Simulation summary

MoSi2-type Cr2Al, ε_[100] = -1%, uniaxial / DFT (LDA) / frequency of the lowest Γ-point optical mode (negative values denote imaginary frequencies) 234.7 cm-1
TaSi4GeC4 (Cm, monoclinic) / optB88-vdW / mean density of states in a window of roughly ±0.2 eV centred on E_F 0.282 states/eV per atom